Crystal & System & Functional & Remark & Result \\
\hline
hydroxylated rutile SnO2(110) with 4.7 terminal OH and 4.7 bridging OH per nm² & reaction O-SnBr3* + H2O → O-SnBr2(OH)* + HBr (co-reactant's ligand exchange; following O-H* + SnBr4 → O-SnBr3* + HBr; the grafted Sn is bonded to one O and one OH of the surface), surface cell area 1.29 nm² & transition-state theory on HSE06-D3(BJ)//r²SCAN+rVV10 & r2SCAN+rVV10 missed its lab check on barriers; sensitive to the slab's thickness; the products lie above the transition state & log10 of the surface reaction rate constant in s⁻¹, starting from the adsorbed state, at 300 °C 4.4; log10 of the surface reaction rate constant in s⁻¹, starting from the adsorbed state, at 400 °C 5.6 \\
non-polar orthorhombic (Pbcn) HfO2 with Y on 6.25% of the cation sites and W on 3.12% of the cation sites & stress-free, one quasi-random Hf29Y2WO64 cell & HSE06 on r²SCAN+rVV10 geometries & not checked against measurements & HOMO energy relative to the polar Pca2_1 phase, anion-aligned -0.35 eV; conduction band minimum relative to that of the polar Pca21 phase (aligned at the anions) 0.24 eV \\